Calculated properties

CdSiP2 (I-42d), (101) surface by r²SCAN+rVV10 (remark: perhaps lowered by a distortion) -> surface formation energy 1.1 J/m^2
Zn₃₅MoO₃₆ (P3m1, No. 156) by r2SCAN (remark: the magnetic order is undecided) -> largest atomic magnetic moment 0.99 μ_B, J_s 0.03 T, abs(P(E_F)) 7 %, energy by which FM order is favored over the best competing order 0.0 meV per magnetic atom
V₄W₅Mo₂(100) surface (C2/m, No. 12), slab: large by the study of adsorption in BEEF-vdW (on RPBE's structures) -> BEEF-vdW ensemble standard deviation of the H₂O adsorption energy 0.21 eV, BEEF-vdW ensemble standard deviation of the NH₃ adsorption energy 0.18 eV, σ_BEEF-vdW(ΔE_ads(H₂O) − ΔE_ads(NH₃)) 0.04 eV
LiBaSb (P4/nmm, No. 129), elements: metals by r2SCAN (remark: another defect is cheaper) -> minimum site-exchange energy of two unlike atoms 2.61 eV